Task: estimate the HSE06 on r2SCAN geometries result for interstitial H (charge 0; as H on metal; nearest metals Zn at 1.7 Å, Zn at 1.8 Å, Zn at 3.1 Å, Zn at 3.3 Å and Ga at 3.3 Å) in amorphous Ga-Zn oxide (Ga:Zn = 1:5) (remark: not checked against measurements; a learned potential made the glass; the structure isn't a minimum in HSE06; this form is never the stable one in HSE06).
Answer: second-moment width √M2 of the full In, Ga and H ESR hyperfine envelope 8.2 mT, standard deviation of the full EPR spectrum due to In, Ga and H hyperfine splittings excluding the largest-contributing nucleus 0.5 mT and PR_spin (fraction of cell, ≈150 atoms) 0.055

Q: What does HSE06 on r2SCAN geometries give for interstitial H (charge 0; as H on metal; nearest metals Zn at 1.7 Å, Zn at 1.8 Å, Zn at 2.1 Å, Zn at 3.5 Å and Ga at 3.5 Å) in amorphous In-Ga-Zn oxide (In:Ga:Zn = 2:1:3) (remark: not checked against measurements; a learned potential made the glass; the structure isn't a minimum in HSE06; this form is never the stable one in HSE06)?
A: The second-moment width √M2 of the full In, Ga and H ESR hyperfine envelope is 10.9 mT, the standard deviation of the full EPR spectrum due to In, Ga and H hyperfine splittings excluding the largest-contributing nucleus is 4.2 mT and the PR_spin (fraction of cell, ≈160 atoms) is 0.064.

Q: What does r²SCAN give for interstitial H (charge 0; as H on metal; nearest metals Zn at 1.6 Å, Zn at 1.8 Å, Zn at 2.4 Å, Zn at 3.2 Å and Zn at 3.3 Å) in amorphous In-Ga-Zn oxide (In:Ga:Zn = 5:1:6) (remark: not checked against measurements; a learned potential made the glass; the structure isn't a minimum in HSE06; this form is never the stable one in HSE06)?
A: The second-moment width √M2 of the full In, Ga and H ESR hyperfine envelope is 8.2 mT, the standard deviation of the full EPR spectrum due to In, Ga and H hyperfine splittings excluding the largest-contributing nucleus is 6.0 mT and the PR_spin (fraction of cell, ≈160 atoms) is 0.056.

Q: What does HSE06 on r2SCAN geometries give for an O vacancy (charge +1; the missing O was bonded to 3 In; nearest metals In at 2.3 Å, In at 2.4 Å, In at 2.8 Å, In at 3.0 Å and In at 3.2 Å) in amorphous indium zinc oxide with an atomic In:Zn ratio of 5:1 (remark: not checked against measurements; a learned potential made the glass; it may ionize in a larger cell; this form is never the stable one in HSE06)?
A: The second-moment width √M2 of the full In, Ga and H ESR hyperfine envelope is 463.2 mT, the standard deviation of the full EPR spectrum due to In, Ga and H hyperfine splittings excluding the largest-contributing nucleus is 39.6 mT and the PR_spin (fraction of cell, ≈170 atoms) is 0.042.